Calculated properties

sodium hexafluoroantimonate(V) (NaSbF6) (space group Fm-3m), gap: HSE06, wavelength: 589, thickness: 500; r²SCAN with independent particles and HSE06's gap; ε_∞ (IPA) 1.75